Simulation summary

r2SCAN+rVV10 run on gamma-palladium chloride, nanosheet, N = 2 layers finished: calculated band gap = 1.0 eV
HSE06 run on NiAs-type BaO (P63/mmc), (11-20) surface, 11.2 Å film finished: calculated band gap = 2.0 eV; vs expt.: bulk BaO (Fm-3m): band gap = 4.2 eV (single crystal)
r2SCAN run on Al3 Ge2 Sc2 (#12) finished: calculated band gap = 0.0 eV
SCAN run on As1 Na3 P1 Sb1 Sr3 (#174) finished: calculated band gap = 1.3 eV